Computed values

formula & symmetry & system & functional & remark & result & observed \\
\hline
AlMo3 & Fm-3m & - & PBEsol+DMFT & - & theoretical energy gap 0.00 eV & AlMo3 (A15, Pm-3n): band gap = 0 eV (a metal, no gap) \\
Al5 Ga3 N7 P1 & P3m1, no. 156 & [1-100], [0001] shear strain component = +1.5% & r²SCAN & - & mean density of states in a window of roughly ±0.4 eV centred on E$_F$ 0.056 states/eV per atom; strain energy 0.727 meV atom⁻¹; tangential stress 1.320 GPa & - \\
VTiCN & R3m & - & PET-OMAD-S (machine-learned potential) & - & ΔH$_f$ -1.19 eV/atom & - \\
N3 W2 Zr2 & C2/m, no. 12 & +0.8% uniaxial deformation along [100] & r²SCAN & - & volume per atom 12.4 A^3/atom & - \\
ordered K$_{0.5}$Li$_{0.5}$NbSe$_3$ & R3, no. 146 & - & PBEsol & - & arithmetic mean of the Voigt and Reuss shear moduli 7.59 GPa; VRH Young's modulus 20.08 GPa; second-order elastic constant C$_{11}$ 53.46 GPa; second-order elastic constant C$_{12}$ 13.64 GPa; second-order elastic constant C$_{13}$ 7.57 GPa & - \\
Ni1 Rh2 Sr2 & Immm, no. 71 & - & LAK & - & mean density of states in a window of roughly ±0.2 eV centred on E$_F$ 0.808 states/eV per atom & - \\
Cd1 Cs2 Se3 Sn1 Te1 & P2$_1$, no. 4 & - & HSE06 & - & density ρ 4.922 g/cc; mean nearest-neighbor separation 2.866 Å; lattice constant a 7.306 Å; b 8.893 Å; lattice parameter c 8.946 Å; conventional unit cell angle β 90.44 degrees & - \\
HfTe & P63/mmc & - & OFR2 & - & volume per atom 22.7 A^3/atom & - \\
Cs1 La1 Na1 O6 Ru1 & F-43m, no. 216 & - & PBEsol & - & ΔH$_f$ -1.75 eV/atom & - \\
Al1 O6 Pb2 Ta1 & P4/mmm, no. 123 & lattice parameters set to Pb$_2$FeTaO$_6$ values & rMS-RPBEl & - & photon energy at which the absorption coefficient reaches 10 μm⁻¹ 3.368 eV; spectral reflectance at 589 nm 21.51 %; 589 nm refractive index 2.730; Im(ñ) at 589 nm 0.000; 193 nm refractive index 1.881; Im(ñ) at 193 nm 1.880 & - \\
Ge1 Sc2 Se1 & P3m1, no. 156 & - & LDA & doubtful: it includes the strain energy of another functional's geometry & ΔH$_f$ -1.22 eV/atom & - \\
Ga1 Hf4 N2 Zn1 & P-6m2, no. 187 & - & r²SCAN & - & volume per atom 15.3 A^3/atom & - \\